Q: What does LAK on r2SCAN geometries give for an O atom (bonded to 1 In, 1 Ga and 1 Zn; 2.89 Å from the defect) at an O vacancy (charge 0; the missing O was bonded to 1 In and 3 Zn; nearest metals Zn at 1.5 Å, Zn at 1.6 Å, Zn at 1.6 Å, In at 2.4 Å and Zn at 3.6 Å) in amorphous In-Ga-Zn oxide (In:Ga:Zn = 1:1:4) (remark: such values missed their lab check; a learned potential made the glass)?
A: The ¹⁷O quadrupole coupling C_Q (eQV_zz/h) is 4.13 MHz.